First-principles data

clean Σ9 (221)[1-10] symmetric tilt boundary of fcc Cu, tensile test normal to the boundary, 0 K, zero in-plane strain, 80-site bicrystal, min. width 5.1 Å, GB separation 12 Å, 450 eV cutoff, strain defined on the clean bicrystal length; r²SCAN; most-elongated Cu-Cu bond distance at the stress peak 2.84 Å; maximum cavity radius at peak stress, measured to the closest nucleus 2.2 Å; maximum lateral displacement between neighbouring atoms at peak stress 0.1 Å